First-principles data

According to r²SCAN+U+rVV10, RbAgFe2Br8 (P-3) has a ΔE to next VB (same spin) of 0.00 eV. At the r²SCAN+U level, mullite-type Mn2YO5 shows a ΔE to next VB (same spin) of 0.00 eV.